According to HSE06 on r2SCAN+rVV10 geometries, a free-standing (011) film of 8 cation layers cut from polar orthorhombic (Pca21) Hf0.5Zr0.5O2 (polar axis c, Hf and Zr in alternate planes, with 2 × (F⁻ added on the positive face and O replaced by F on the negative face) per 37 Å² cell) (remark: not checked against measurements) has an energy of the crystal that it was cut from relative to the bulk monoclinic (P21/c) phase of 66.5 meV per cation.
At the r2SCAN on r2SCAN+rVV10 geometries level, a slab model of the orthorhombic Pca21 ZrO2 (101) surface (free-standing, 8 cation layers) (polar axis along c, 1 HF adsorbed on each surface per 37 Å² cell) (remark: not checked against measurements) shows an energy of the crystal that it was cut from relative to the bulk monoclinic (P21/c) phase of 50.0 meV per cation.